Calculations on the reaction GaH(g) → GaH* (adsorption of a growth species) on clean AlN(11-20) (1.07 nm² cell) with r²SCAN+rVV10 yield a shortest bond from the adsorbed Ga to the surface's N of 2.05 Å, a shortest bond from the adsorbed Ga to the surface's Al of 2.65 Å and a shortest bond from the adsorbed H to the surface's Al of 1.75 Å.